Calculated properties

ZrHgSe2 [R3m] | HSE06 | calculated band gap: 0.53 eV